Calculated properties

interstitial F at the (10-12) twin boundary in WC-type TaN, one solute atom per 0.69 nm²
functional: RPBE
remark: not checked against measurements
most negative segregation energy from an interstitial site in bulk TaN (negative if segregation is favoured): -3.17 eV